Computed values

The (100) surface plane of Cu2Sb-type manganese aluminum germanide (P4/nmm, tetragonal) (t_film = 3.8 Å) was studied in DFT (PBEsol), where its net spin moment equals 0.96 μ_B/atom.